Simulation summary

Task: estimate the optB88-vdW result for AlInN2 [Cm].
Answer: calculated largest gap near E$_{F}$ 1.150 eV and calculated occupied-unoccupied gap 1.150 eV
Measurements on Al0.5In0.5N (alloy, wurtzite, P63mc) find an optical gap of 2.56 eV (film, sputtered on sapphire, degenerate n-type 10^20-10^21 cm-3, Burstein-Moss shifted).

Task: estimate the PBE+D3(BJ) result for Te substituting for S (site 5 of 6) in MgZn$_{2}$S$_{3}$ [P3m1] (1 in 24) (remark: doubtful: it includes the strain energy of another functional's geometry).
Answer: substitution energy 2.04 eV

Task: estimate the PBEsol result for Cu substituting for Rh in RuRhAl2 [P4/mmm] (1 in 8).
Answer: DOS within ~0.4 eV of E$_{F}$ 0.325 states/eV per atom

Q: What does HSE06 give for an atomically thin sheet of β-GaS (2 layers)?
A: The E$_{vac}$ − E$_{CBM}$ is 3.65 eV.